Relaxed structures from a DFT study of an N dangling bond (backed by two Si) near the interface of nitrided SiO2 on Si0.75Ge0.25(110) strained to Si

They can include metastable forms and reference structures, such as a clean host or a free molecule. Learned potentials proposed many of the starting structures, and made any amorphous part.

A reaction's end (Ge24H5N8O68Si131, charge -1), relaxed in r2SCAN:
236
Lattice="10.8886 0 0 0 11.5491 0 -0.7137 -0.4219 31.6983" pbc="T T T"
O 10.618 10.837 0.124
Si 1.357 7.791 0.537
Si 1.267 11.394 0.635
Si 2.501 5.65 0.695
Si 2.807 9.595 0.843
Si 7.769 1.752 0.873
Si 6.563 11.313 0.917
Si 7.981 5.492 0.968
Si 6.64 7.428 0.957
Si 7.918 9.374 0.984
Si 2.381 1.878 1.133
Si 1.094 3.834 1.122
Si 6.531 3.684 1.159
Ge 10.794 7.625 2.617
Si 9.34 1.747 2.72
Si 3.766 5.7 2.758
Si 9.363 9.554 2.838
Si 10.793 11.417 2.778
Si 9.342 5.698 2.854
Ge 5.266 7.524 2.9
Si 3.938 9.502 2.872
Si 5.234 11.416 2.874
Si 3.815 1.751 2.966
Ge 5.119 3.741 3.017
Si 10.595 3.743 2.957
Si 7.957 1.802 4.669
Si 2.483 5.665 4.732
Si 1.139 7.576 4.72
Si 1.144 3.741 4.808
Si 6.641 3.752 4.843
Si 7.99 5.686 4.797
Ge 2.512 9.514 4.791
Ge 7.985 9.493 4.796
Si 1.062 11.412 4.811
Si 6.599 11.448 4.782
Ge 2.466 1.767 4.895
Si 6.604 7.554 4.863
Ge 9.283 1.777 6.683
Si 3.886 5.655 6.662
Si 9.334 5.696 6.721
Si 10.69 7.601 6.691
Ge 3.912 1.807 6.836
Ge 10.698 3.75 6.769
Si 5.285 3.76 6.757
Si 5.232 7.582 6.761
Si 3.895 9.51 6.755
Si 9.316 9.494 6.782
Si 5.286 11.405 6.753
Si 10.668 11.392 6.751
Ge 2.524 5.659 8.642
Si 1.146 7.61 8.642
Si 7.948 1.794 8.678
Si 1.159 3.707 8.729
Si 6.601 3.714 8.687
Ge 7.959 5.671 8.672
Si 6.569 7.609 8.705
Si 2.545 9.489 8.685
Si 7.969 9.5 8.716
Ge 1.149 11.425 8.709
Si 6.615 11.416 8.698
Si 2.525 1.818 8.774
Si 9.308 1.791 10.615
Si -0.184 3.683 10.647
Ge 5.235 3.733 10.642
Si 3.885 5.69 10.6
Si -0.165 7.631 10.617
Si 5.238 7.593 10.642
Si 3.848 9.472 10.645
Si 9.325 9.51 10.649
Si -0.216 -0.122 10.671
Ge 5.231 -0.133 10.673
Si 3.839 1.804 10.707
Ge 9.371 5.665 10.656
Si 7.948 1.791 12.541
Ge 2.491 5.67 12.532
Si 1.171 -0.129 12.579
Si 1.148 3.688 12.579
Si 6.599 3.692 12.591
Ge 7.942 5.663 12.637
Si 1.125 7.63 12.589
Si 6.554 7.598 12.587
Si 2.532 9.512 12.595
Ge 7.97 9.508 12.637
Si 6.586 -0.099 12.658
Si 2.529 1.781 12.66
Ge 9.288 1.799 14.51
Si -0.234 3.744 14.469
Si 5.237 3.666 14.489
Ge 3.93 5.653 14.497
Si -0.215 7.595 14.538
Si 5.262 7.641 14.534
Si 3.901 9.553 14.526
Ge -0.17 -0.154 14.552
Si 5.294 -0.121 14.647
Si 3.867 1.761 14.624
Si 9.34 5.668 14.573
Si 9.316 9.49 14.625
Si 1.107 3.725 16.357
Si 6.538 3.691 16.408
Si 2.501 5.594 16.381
Ge 1.274 7.616 16.414
Si 6.666 7.662 16.425
Si 2.425 1.813 16.518
Ge 7.934 1.786 16.539
Ge 7.913 5.641 16.51
Si 2.587 9.591 16.465
Si 1.108 -0.136 16.565
Si 8.078 9.514 16.637
Si 6.589 -0.2 16.676
Si 3.922 5.643 18.192
Si 5.225 7.565 18.221
Si 5.216 3.721 18.312
Si -0.155 3.777 18.304
Si 9.433 5.701 18.326
Si -0.011 7.507 18.38
Si -0.245 -0.072 18.54
Si 3.746 1.788 18.451
Si 9.347 1.872 18.454
Si 3.805 9.383 18.467
Si 5.08 -0.102 18.56
Si 9.48 9.383 18.607
O 0.964 3.982 19.519
O 6.338 4.013 19.526
H 8.493 1.934 19.673
O 3.198 5.852 19.659
O 5.974 7.449 19.683
O 2.745 8.907 19.657
O 0.731 0.22 19.835
O 9.058 5.932 19.944
N 0.651 7.093 19.99
O 8.623 9.038 19.983
O 5.636 0.415 20.083
N 3.163 1.423 20.117
Si 1.853 8.075 20.753
Si 1.666 1.05 20.852
Si 4.622 1.296 21.05
Si 10.286 6.341 20.967
Si 1.055 3.917 21.144
Si 6.006 4.048 21.122
O 4.962 2.851 21.339
Si 3.447 5.69 21.254
Si 5.922 7.143 21.266
O 0.893 2.343 21.49
N 5.194 5.556 21.542
Si 8.55 8.467 21.507
O 1.109 9.248 21.6
O 2.52 4.423 21.667
N -0.215 4.883 21.82
O 7.426 7.332 21.754
O 7.343 3.578 21.926
N 2.822 7.169 21.916
O 9.842 7.576 21.931
O 2.01 0.123 22.117
O 5.137 8.312 22.078
O 8.313 9.774 22.401
O 4.672 0.656 22.523
O 8.248 0.917 22.54
Si 1.709 10.228 22.732
Si 7.812 2.435 23.01
Si 3.81 8.139 22.994
O 3.083 9.554 23.264
Si 8.051 11.039 23.349
Si 10.017 4.511 23.389
O 9.186 3.104 23.582
Si 5.512 0.758 23.907
O 6.481 2.109 23.945
O 8.984 5.663 23.853
O 0.653 10.417 23.902
O 6.538 11.046 23.938
O 0.478 4.493 24.295
O 4.242 7.584 24.454
O 9.055 10.882 24.592
O 6.75 6.842 24.705
O 4.415 0.662 25.097
Si -0.334 10.645 25.132
Si 8.166 6.182 25.158
Si 5.343 6.991 25.494
O 0.787 6.848 25.623
Si 0.923 5.213 25.669
O 0.064 0.442 25.938
O 4.818 5.542 25.918
O 9.048 7.342 25.852
O 2.394 4.669 26.068
H 7.897 5.069 26.075
O -0.202 9.336 26.082
Si -0.375 7.751 26.374
Si 4.146 -0.083 26.518
O 5.035 10.14 26.531
O -0.239 4.786 26.715
Si 3.829 4.714 26.86
O 5.59 7.751 26.91
O 2.627 10.998 26.889
O 4.64 3.321 27.068
Si -0.401 0.819 27.445
O 9.019 0.143 27.607
O 4.692 0.847 27.706
O -0.444 2.4 27.695
Si 5.679 9.184 27.653
O 7.212 9.66 27.855
O -0.308 7.477 27.964
Si -0.169 3.94 28.08
Si 4.828 2.314 28.331
O 3.581 5.361 28.327
Si 1.925 10.717 28.352
O 0.678 0.18 28.466
O 1.469 9.192 28.629
Si 8.244 10.662 28.587
O 1.299 4.157 28.691
O 9.65 4.545 29.126
O 4.877 9.198 29.082
O 6.188 2.283 29.202
Si 0.66 7.89 29.195
O 3.632 2.729 29.313
O 9.374 9.754 29.292
Si 2.321 5.231 29.358
O 1.73 6.717 29.45
O 3.047 11.034 29.483
O 7.436 0.001 29.662
O 8.59 2.4 29.971
Si 7.257 1.526 30.194
Si 4.041 9.995 30.25
Si 9.158 3.819 30.489
N -0.149 7.992 30.723
H 2.693 1.016 30.779
Si 9.528 9.216 30.814
H 0.953 -0.312 30.892
Si 3.454 3.127 30.875
N 2.645 4.666 30.94
O 3.165 9.047 31.235
O 5.001 10.894 31.184
O 8.124 4.792 31.261
O 8.08 8.683 31.297
O -0.488 3.424 31.417
N 2.695 1.755 31.476
O 4.91 3.416 31.5
H 5.036 7.022 31.459

A reaction's end (Ge24H5N8O68Si131, charge -1), relaxed in r2SCAN:
236
Lattice="10.8886 0 0 0 11.5491 0 -0.7137 -0.4219 31.6983" pbc="T T T"
Si 1.514 7.929 0.509
Si 2.511 5.691 0.675
Si 2.998 9.84 0.806
H 3.819 11.164 0.77
Si 7.736 1.742 0.867
Si 7.949 5.495 0.94
Si 6.672 7.473 0.931
Si 6.545 11.284 0.908
Si 7.974 9.415 1.035
Si 2.285 1.89 1.088
Si 1.077 3.895 1.115
Si 1.151 11.361 1.055
Si 6.497 3.671 1.152
Ge -0.039 7.635 2.587
Si 9.275 1.801 2.74
Si 3.771 5.707 2.741
Si 9.331 5.726 2.827
Si 3.775 1.719 2.919
Ge 5.268 7.543 2.879
Si 3.901 9.496 2.927
Si 9.344 9.493 2.918
Si 5.21 11.395 2.863
Si 10.645 11.435 2.934
Ge 5.083 3.725 3.01
Si 10.581 3.768 2.955
Si 7.92 1.821 4.702
Si 2.486 5.672 4.724
Si 1.115 7.562 4.733
Si 1.136 3.751 4.804
Si 6.606 3.764 4.844
Si 7.976 5.692 4.779
Ge 2.5 9.483 4.837
Si 6.571 11.463 4.779
Ge 2.459 1.775 4.878
Si 6.582 7.555 4.861
Ge 7.949 9.502 4.851
Si 1.075 11.403 4.867
Ge 9.272 1.791 6.695
Si 3.869 5.659 6.667
Si 9.312 5.694 6.715
Si 10.671 7.596 6.701
Ge 3.9 1.812 6.83
Si 5.267 3.769 6.766
Ge 10.693 3.759 6.769
Si 5.218 7.582 6.766
Si 3.886 9.512 6.788
Si 9.303 9.493 6.812
Si 5.272 11.409 6.758
Si 10.647 11.397 6.779
Ge 2.512 5.666 8.649
Si 7.936 1.799 8.688
Si 1.149 3.713 8.733
Si 6.588 3.717 8.691
Ge 7.947 5.671 8.674
Si 1.131 7.612 8.65
Si 6.559 7.609 8.709
Si 2.533 9.49 8.708
Si 7.954 9.503 8.737
Ge 1.142 11.43 8.724
Si 6.603 11.421 8.703
Si 2.516 1.825 8.773
Si 9.298 1.796 10.623
Ge 5.225 3.738 10.646
Si 3.876 5.695 10.604
Si -0.176 7.635 10.625
Si 5.23 7.596 10.646
Si -0.227 -0.117 10.681
Ge 5.221 -0.128 10.679
Si 3.831 1.808 10.708
Si -0.193 3.687 10.65
Ge 9.361 5.668 10.657
Si 3.84 9.475 10.66
Si 9.315 9.514 10.663
Si 7.94 1.796 12.547
Ge 2.484 5.675 12.536
Si 1.165 -0.124 12.585
Si 1.142 3.693 12.58
Si 6.592 3.696 12.593
Ge 7.935 5.667 12.639
Si 1.118 7.634 12.594
Si 6.548 7.601 12.589
Si 2.525 9.516 12.606
Ge 7.962 9.513 12.648
Si 6.579 -0.094 12.662
Si 2.522 1.786 12.661
Ge 9.283 1.803 14.513
Si -0.239 3.748 14.469
Si 5.231 3.67 14.49
Ge 3.925 5.657 14.498
Si -0.221 7.599 14.542
Si 5.257 7.645 14.535
Si 3.897 9.558 14.533
Ge -0.175 -0.149 14.556
Si 3.863 1.766 14.625
Si 9.335 5.672 14.574
Si 9.312 9.495 14.632
Si 5.288 -0.116 14.651
Si 1.103 3.729 16.355
Si 6.536 3.695 16.405
Si 2.496 5.599 16.38
Ge 1.27 7.622 16.416
Si 6.665 7.666 16.422
Si 2.423 1.819 16.519
Ge 7.932 1.79 16.543
Ge 7.911 5.645 16.511
Si 2.584 9.595 16.469
Si 1.106 -0.13 16.567
Si 8.075 9.52 16.643
Si 6.587 -0.196 16.677
Si 3.922 5.649 18.186
Si 5.226 7.57 18.217
Si 5.215 3.727 18.306
Si -0.155 3.781 18.302
Si 9.431 5.704 18.329
Si 3.749 1.794 18.45
Si -0.016 7.513 18.379
Si -0.244 -0.067 18.542
Si 9.347 1.876 18.457
Si 3.805 9.388 18.468
Si 5.08 -0.098 18.558
Si 9.479 9.392 18.613
O 0.974 3.979 19.509
O 6.343 4.021 19.515
H 8.493 1.94 19.677
O 3.198 5.859 19.652
O 5.987 7.452 19.673
O 2.744 8.914 19.657
O 0.738 0.223 19.833
O 9.057 5.936 19.946
N 0.651 7.099 19.986
O 8.63 9.054 19.995
O 5.641 0.417 20.079
N 3.17 1.43 20.117
Si 1.853 8.078 20.75
Si 1.675 1.05 20.851
Si 4.632 1.303 21.047
Si 10.29 6.343 20.965
Si 1.068 3.917 21.135
Si 6.017 4.056 21.112
Si 3.454 5.692 21.245
O 4.978 2.856 21.332
Si 5.929 7.15 21.256
O 0.902 2.344 21.488
N 5.201 5.562 21.531
Si 8.558 8.474 21.516
O 1.112 9.249 21.604
O 2.534 4.42 21.656
N -0.199 4.884 21.809
O 7.429 7.343 21.753
O 7.359 3.592 21.91
N 2.822 7.168 21.908
O 9.847 7.576 21.933
O 2.024 0.12 22.112
O 5.135 8.319 22.059
O 8.329 9.774 22.424
O 4.685 0.666 22.522
O 8.251 0.925 22.516
Si 1.719 10.228 22.734
Si 7.827 2.445 22.99
Si 3.814 8.134 22.981
O 3.089 9.548 23.267
Si 8.065 11.057 23.347
Si 10.042 4.504 23.377
O 9.206 3.101 23.563
O 9.017 5.658 23.847
Si 5.529 0.782 23.902
O 6.499 2.13 23.93
O 0.669 10.429 23.906
O 6.554 11.069 23.941
O 0.505 4.478 24.28
O 4.252 7.55 24.426
O 9.077 10.935 24.588
O 6.762 6.795 24.663
O 4.436 0.71 25.097
Si 8.177 6.153 25.145
Si -0.322 10.649 25.135
Si 5.361 6.961 25.458
O 0.782 6.837 25.608
Si 0.934 5.203 25.658
O 4.836 5.521 25.914
O 9.038 7.312 25.866
O 0.106 0.417 25.972
H 7.902 5.03 26.048
O 2.406 4.666 26.064
O -0.224 9.319 26.055
Si -0.379 7.737 26.366
O 5.013 10.13 26.45
Si 4.176 -0.06 26.505
O -0.234 4.767 26.694
O 5.635 7.751 26.848
Si 3.843 4.694 26.853
O 2.652 11.074 26.907
O 4.643 3.294 27.06
Si -0.379 0.81 27.469
O 9.029 0.159 27.598
Si 5.683 9.191 27.574
O 4.776 0.819 27.71
O -0.42 2.392 27.704
O 7.2 9.706 27.794
O -0.29 7.478 27.956
Si -0.166 3.939 28.069
Si 4.849 2.298 28.331
O 3.604 5.331 28.324
Si 1.951 10.735 28.351
O 0.68 0.167 28.519
O 1.503 9.196 28.546
Si 8.237 10.675 28.558
O 1.3 4.162 28.68
O 4.86 9.185 28.979
O 9.633 4.546 29.096
O 6.202 2.309 29.214
Si 0.707 7.907 29.161
O 9.351 9.739 29.248
O 3.627 2.678 29.296
Si 2.331 5.228 29.342
O 1.755 6.717 29.408
O 3.036 11.014 29.529
O 7.45 0.013 29.648
O 8.609 2.398 29.986
Si 7.269 1.531 30.193
Si 4.06 9.921 30.208
Si 9.139 3.844 30.469
N -0.051 8.081 30.701
H 2.71 0.939 30.787
Si 3.387 3.087 30.848
Si 9.673 9.342 30.782
N 2.64 4.653 30.924
O 3.168 8.896 31.099
O 5.106 10.76 31.114
O 8.071 4.798 31.219
N 2.532 1.739 31.388
O -0.51 3.509 31.418
H 5.079 7.091 31.428
O 8.287 8.865 31.448
O 4.835 3.305 31.517
O -0.662 10.677 31.521

A reaction's end (Ge24H5N8O68Si131, charge -1), relaxed in r2SCAN:
236
Lattice="10.8886 0 0 0 11.5491 0 -0.7137 -0.4219 31.6983" pbc="T T T"
N 3.615 2.309 0.035
H 4.049 0.614 0.336
Si 1.36 7.772 0.512
Si 2.514 5.646 0.661
H 3.974 11.503 0.735
Si 7.724 1.781 0.844
Si 6.707 7.501 0.938
Si 2.802 9.553 0.851
Si 6.582 11.304 0.913
Si 1.253 11.391 0.95
Si 7.986 5.531 0.956
Si 2.377 1.953 1.069
Si 6.508 3.738 1.09
Si 1.06 3.864 1.087
Si 8 9.444 1.073
Ge 10.821 7.61 2.623
Si 9.295 1.789 2.698
Si 3.765 5.723 2.73
Ge 5.071 3.73 2.945
Si 10.589 3.759 2.943
Si 9.336 5.712 2.854
Ge 5.287 7.543 2.865
Si 3.948 9.514 2.876
Si 9.39 9.52 2.927
Si 5.219 11.445 2.861
Si 10.732 11.444 2.866
Si 3.742 1.742 2.982
Si 7.935 1.815 4.668
Si 2.495 5.671 4.72
Si 1.145 7.572 4.731
Si 1.14 3.751 4.801
Si 6.6 3.757 4.79
Si 7.97 5.686 4.784
Ge 2.518 9.508 4.792
Ge 7.97 9.51 4.847
Si 6.579 11.461 4.777
Ge 2.469 1.784 4.943
Si 6.596 7.562 4.851
Si 1.085 11.42 4.851
Ge 9.273 1.794 6.676
Si 5.287 3.766 6.742
Si 3.885 5.658 6.657
Si 9.315 5.7 6.714
Si 10.68 7.603 6.692
Ge 10.692 3.765 6.762
Si 5.227 7.588 6.755
Si 3.893 9.517 6.761
Si 9.309 9.497 6.816
Si 5.281 11.414 6.759
Si 10.65 11.4 6.762
Ge 3.914 1.819 6.871
Ge 2.521 5.665 8.638
Si 1.138 7.612 8.642
Ge 1.144 -0.114 8.711
Si 7.943 1.802 8.677
Si 1.151 3.717 8.728
Si 6.597 3.722 8.678
Ge 7.953 5.678 8.673
Si 6.561 7.614 8.705
Si 2.535 9.494 8.685
Si 7.959 9.504 8.739
Si 6.61 11.423 8.703
Si 2.519 1.83 8.794
Si 9.302 1.798 10.615
Si -0.19 3.691 10.647
Ge 5.231 3.74 10.637
Si 3.878 5.695 10.599
Si -0.17 7.636 10.62
Si 5.23 7.599 10.641
Si 3.84 9.479 10.646
Si -0.223 -0.115 10.673
Ge 5.223 -0.125 10.676
Si 3.833 1.812 10.722
Ge 9.364 5.671 10.658
Si 9.32 9.515 10.664
Si 7.941 1.797 12.542
Ge 2.486 5.675 12.533
Si 1.166 -0.122 12.581
Si 1.142 3.694 12.58
Si 6.593 3.698 12.588
Ge 7.936 5.67 12.638
Si 1.121 7.635 12.591
Si 6.548 7.604 12.586
Si 2.527 9.518 12.597
Ge 7.964 9.514 12.647
Si 6.58 -0.093 12.661
Si 2.523 1.788 12.671
Ge 9.282 1.804 14.51
Si -0.24 3.749 14.468
Si 5.232 3.671 14.489
Ge 3.925 5.658 14.498
Si -0.219 7.6 14.54
Si 5.257 7.646 14.534
Si 3.896 9.559 14.528
Ge -0.176 -0.149 14.553
Si 3.863 1.768 14.632
Si 9.334 5.673 14.574
Si 9.312 9.495 14.633
Si 5.289 -0.115 14.651
Si 1.102 3.73 16.355
Si 6.534 3.696 16.408
Si 2.495 5.599 16.381
Ge 1.269 7.622 16.416
Si 6.66 7.667 16.425
Si 2.421 1.819 16.525
Ge 7.93 1.79 16.541
Ge 7.908 5.647 16.511
Si 2.583 9.596 16.467
Si 1.104 -0.13 16.566
Si 8.073 9.519 16.645
Si 6.584 -0.196 16.679
Si 3.919 5.647 18.19
Si 5.22 7.569 18.221
Si 5.213 3.724 18.312
Si -0.158 3.782 18.302
Si 9.429 5.707 18.327
Si -0.017 7.514 18.382
Si -0.247 -0.068 18.542
Si 3.744 1.792 18.456
Si 9.345 1.876 18.455
Si 3.799 9.387 18.471
Si 5.076 -0.1 18.563
Si 9.474 9.391 18.616
O 0.968 3.979 19.511
O 6.335 4.014 19.524
H 8.489 1.94 19.674
O 3.192 5.857 19.654
O 5.977 7.451 19.678
O 2.735 8.915 19.659
O 0.733 0.221 19.833
O 9.05 5.941 19.942
N 0.645 7.1 19.99
O 8.624 9.053 19.997
O 5.635 0.415 20.085
N 3.165 1.425 20.12
Si 1.846 8.08 20.757
Si 1.668 1.049 20.853
Si 10.281 6.343 20.966
Si 4.624 1.296 21.056
Si 1.056 3.916 21.137
Si 6.004 4.05 21.122
Si 3.444 5.692 21.249
O 4.963 2.852 21.34
Si 5.921 7.146 21.262
O 0.893 2.343 21.487
N 5.19 5.559 21.536
Si 8.548 8.473 21.519
O 1.105 9.25 21.612
O 2.52 4.422 21.66
N -0.218 4.88 21.807
O 7.423 7.337 21.753
O 7.341 3.583 21.925
N 2.816 7.169 21.911
O 9.839 7.576 21.934
O 2.017 0.121 22.114
O 5.13 8.316 22.068
O 8.312 9.771 22.425
O 4.679 0.656 22.53
O 8.235 0.918 22.533
Si 1.713 10.23 22.741
Si 7.808 2.437 23.007
Si 3.808 8.133 22.989
O 3.084 9.548 23.27
Si 10.024 4.501 23.378
Si 8.053 11.048 23.36
O 9.188 3.098 23.572
O 9 5.657 23.848
Si 5.512 0.765 23.919
O 6.48 2.117 23.947
O 0.668 10.438 23.917
O 6.543 11.057 23.96
O 0.493 4.474 24.268
O 4.243 7.552 24.436
O 9.072 10.916 24.595
O 6.755 6.812 24.678
O 4.409 0.677 25.105
Si 8.169 6.161 25.15
Si -0.325 10.65 25.147
Si 5.35 6.96 25.471
Si 0.927 5.198 25.645
O 0.778 6.832 25.593
O 4.835 5.508 25.901
O 9.038 7.319 25.861
O 0.088 0.424 25.984
O 2.399 4.663 26.046
H 7.894 5.04 26.056
O -0.216 9.318 26.063
Si -0.376 7.733 26.358
Si 4.128 -0.076 26.523
O 4.965 10.112 26.491
O -0.239 4.759 26.681
Si 3.832 4.69 26.842
O 5.607 7.738 26.872
O 2.605 11.054 26.926
O 4.61 3.282 27.055
Si -0.398 0.813 27.482
O 9.012 0.144 27.597
Si 5.63 9.171 27.616
O 4.704 0.818 27.722
O -0.441 2.396 27.72
O 7.141 9.709 27.846
O -0.28 7.457 27.946
Si -0.171 3.948 28.067
Si 4.799 2.297 28.341
O 3.593 5.353 28.301
Si 1.93 10.747 28.394
O 0.654 0.177 28.54
O 1.461 9.213 28.61
Si 8.219 10.667 28.566
O 1.29 4.183 28.682
O 4.79 9.133 29.017
O 9.629 4.577 29.082
O 6.184 2.271 29.175
Si 0.692 7.889 29.167
O 9.332 9.707 29.231
O 3.617 2.73 29.326
Si 2.342 5.234 29.342
O 1.767 6.731 29.424
O 3.032 11.015 29.55
O 7.486 0.021 29.678
O 8.569 2.449 29.97
Si 7.255 1.547 30.176
Si 4.042 9.94 30.24
Si 9.132 3.878 30.455
N -0.102 8.027 30.702
Si 9.675 9.342 30.766
Si 3.501 3.142 30.905
N 2.666 4.694 30.922
O 5.188 10.672 31.109
O 8.111 4.858 31.235
O 3.133 9.011 31.231
O -0.512 3.508 31.386
O 5.015 3.56 31.371
H 5.124 7.136 31.426
O -0.583 10.675 31.448
O 8.299 8.92 31.476

A reaction's end (Ge24H5N8O68Si131, charge -1), relaxed in r2SCAN:
236
Lattice="10.8886 0 0 0 11.5491 0 -0.7137 -0.4219 31.6983" pbc="T T T"
Si 1.347 7.78 0.532
Si 2.527 5.653 0.692
Si 7.727 1.771 0.902
Si 7.89 5.507 0.882
Si 6.649 7.499 0.919
Si 2.79 9.568 0.895
Si 2.223 1.911 0.989
Si 7.953 9.435 1.016
Si 6.555 11.318 0.96
Si 1.189 11.359 0.991
Si 6.458 3.685 1.144
Si 1.021 3.903 1.098
H 4.819 1.685 1.211
Si 3.999 1.711 2.551
Ge 10.77 7.593 2.613
Si 9.31 1.785 2.724
Si 3.783 5.708 2.757
Si 9.269 5.686 2.797
Ge 5.285 7.525 2.881
Si 3.947 9.48 2.907
Si 9.338 9.508 2.895
Si 5.276 11.346 2.943
Si 10.704 11.415 2.911
Ge 5.118 3.761 3.042
Si 10.574 3.771 2.963
Ge 2.589 1.775 4.683
Si 7.942 1.796 4.692
Si 2.48 5.658 4.723
Si 1.127 7.558 4.722
Si 1.17 3.709 4.783
Si 7.981 5.676 4.786
Ge 2.495 9.5 4.8
Si 6.609 11.422 4.844
Si 1.124 11.455 4.848
Si 6.626 3.749 4.863
Si 6.6 7.546 4.863
Ge 7.99 9.48 4.865
Ge 9.289 1.78 6.689
Ge 10.717 3.744 6.743
Si 3.885 5.645 6.655
Si 9.338 5.682 6.707
Si 10.694 7.586 6.702
Ge 3.877 1.805 6.766
Si 5.272 3.742 6.771
Si 5.227 7.574 6.761
Si 3.894 9.503 6.758
Si 9.341 9.485 6.82
Si 5.268 11.411 6.78
Si 10.677 11.396 6.751
Ge 2.529 5.65 8.641
Si 1.153 7.598 8.648
Si 2.539 1.819 8.744
Si 7.948 1.792 8.682
Si 1.161 3.699 8.719
Si 6.597 3.708 8.691
Ge 7.959 5.662 8.661
Si 6.572 7.603 8.703
Si 2.543 9.484 8.687
Si 7.966 9.498 8.73
Ge 1.158 11.43 8.707
Si 6.611 11.416 8.711
Si 9.309 1.789 10.616
Si -0.181 3.68 10.639
Ge 5.238 3.729 10.647
Si 3.889 5.686 10.599
Ge 9.371 5.66 10.648
Si -0.165 7.627 10.618
Si 5.24 7.59 10.639
Si 3.851 9.471 10.646
Si -0.213 -0.122 10.667
Ge 5.231 -0.131 10.684
Si 3.837 1.803 10.693
Si 9.327 9.509 10.657
Si 7.95 1.791 12.544
Ge 2.493 5.67 12.53
Si 1.174 -0.128 12.576
Si 1.15 3.687 12.573
Si 6.601 3.69 12.594
Ge 7.945 5.662 12.632
Si 1.127 7.63 12.589
Si 6.557 7.597 12.584
Si 2.534 9.512 12.595
Ge 7.972 9.509 12.642
Si 6.588 -0.098 12.665
Si 2.533 1.781 12.652
Ge -0.167 -0.152 14.55
Ge 9.291 1.801 14.511
Si -0.23 3.745 14.465
Si 5.239 3.667 14.492
Ge 3.932 5.655 14.496
Si -0.213 7.596 14.539
Si 5.265 7.643 14.531
Si 3.904 9.556 14.527
Si 3.868 1.764 14.622
Si 9.342 5.669 14.569
Si 9.319 9.492 14.629
Si 5.295 -0.117 14.652
Si 1.11 3.728 16.354
Si 6.541 3.695 16.409
Si 2.503 5.598 16.381
Ge 1.277 7.62 16.415
Si 6.667 7.666 16.424
Si 2.429 1.817 16.519
Ge 7.937 1.79 16.541
Ge 7.916 5.646 16.507
Si 2.591 9.594 16.467
Si 1.112 -0.132 16.564
Si 8.08 9.518 16.641
Si 6.591 -0.196 16.68
Si 3.924 5.649 18.192
Si 5.228 7.571 18.221
Si 5.219 3.727 18.312
Si -0.152 3.785 18.301
Si 9.437 5.71 18.324
Si -0.008 7.516 18.38
Si -0.24 -0.066 18.539
Si 3.752 1.793 18.452
Si 9.352 1.878 18.455
Si 3.807 9.389 18.472
Si 5.084 -0.098 18.564
Si 9.481 9.391 18.611
O 0.973 3.989 19.513
O 6.34 4.017 19.527
H 8.5 1.94 19.676
O 3.202 5.863 19.66
O 5.983 7.452 19.68
O 2.746 8.92 19.666
O 0.738 0.224 19.834
O 9.057 5.946 19.941
N 0.653 7.106 19.992
O 8.629 9.051 19.992
O 5.639 0.418 20.09
N 3.169 1.431 20.12
Si 1.672 1.057 20.85
Si 1.854 8.085 20.759
Si 10.287 6.35 20.964
Si 4.628 1.302 21.055
Si 1.06 3.924 21.137
Si 6.011 4.053 21.123
O 4.969 2.856 21.347
Si 3.451 5.698 21.254
Si 5.927 7.148 21.262
O 0.897 2.35 21.486
N 5.197 5.562 21.543
Si 8.551 8.473 21.514
O 1.111 9.254 21.616
O 2.522 4.43 21.665
N -0.215 4.888 21.809
O 7.429 7.336 21.758
O 7.351 3.584 21.924
N 2.825 7.176 21.92
O 9.843 7.581 21.935
O 2.019 0.131 22.115
O 5.141 8.32 22.071
O 8.307 9.774 22.416
O 4.683 0.663 22.532
O 8.252 0.919 22.548
Si 1.72 10.239 22.738
Si 7.82 2.442 23.007
Si 3.818 8.146 22.992
O 3.093 9.562 23.268
Si 10.028 4.512 23.378
Si 8.056 11.043 23.361
O 9.197 3.107 23.577
Si 5.523 0.776 23.913
O 6.491 2.125 23.947
O 9.001 5.663 23.863
O 0.677 10.447 23.919
O 6.547 11.062 23.963
O 0.506 4.481 24.261
O 4.259 7.591 24.45
O 9.069 10.882 24.599
O 6.769 6.855 24.732
O 4.428 0.698 25.11
Si -0.323 10.639 25.145
Si 8.18 6.171 25.17
Si 5.349 6.997 25.5
Si 0.944 5.188 25.642
O 0.816 6.825 25.604
O 4.822 5.543 25.905
O 9.071 7.314 25.88
O 0.061 0.418 25.987
O 2.407 4.628 26.057
H 7.895 5.048 26.071
O -0.185 9.312 26.067
Si -0.341 7.727 26.365
Si 4.15 -0.043 26.528
O 4.945 10.12 26.517
O -0.242 4.761 26.662
Si 3.847 4.694 26.843
O 5.569 7.756 26.924
O 2.613 11.122 26.927
O 4.688 3.317 27.054
Si -0.425 0.822 27.479
O 8.979 0.174 27.621
O 4.772 0.837 27.72
O -0.432 2.405 27.71
Si 5.616 9.199 27.654
O 7.133 9.72 27.857
O -0.239 7.451 27.954
Si -0.199 3.962 28.054
Si 4.871 2.321 28.329
O 3.585 5.34 28.305
Si 1.91 10.768 28.363
O 0.625 0.175 28.534
O 1.486 9.228 28.593
Si 8.205 10.679 28.587
O 1.246 4.241 28.695
O 9.555 4.555 29.036
O 4.803 9.224 29.08
O 6.213 2.31 29.23
Si 0.719 7.909 29.175
O 9.332 9.718 29.229
O 3.633 2.725 29.261
Si 2.328 5.265 29.341
O 1.825 6.781 29.446
O 2.991 11.072 29.541
O 7.452 0.01 29.709
O 8.615 2.402 30.038
Si 7.266 1.538 30.235
Si 4.002 10.016 30.277
Si 9.088 3.895 30.439
H 2.482 1.031 30.584
N -0.092 8.026 30.697
Si 3.33 3.094 30.811
Si 9.653 9.311 30.761
N 2.64 4.686 30.916
O 7.992 4.85 31.142
N 2.295 1.819 31.195
O 3.086 9.087 31.247
O 4.992 10.86 31.219
O -0.55 3.69 31.407
H 5.022 7.143 31.439
O 8.271 8.854 31.432
O 4.753 3.257 31.538
O -0.63 10.633 31.481
